Computed values

DFT-r2SCAN run on Cu4 N20 Sc5 Zr10 in #12 finished: V/N = 13 Å3/atom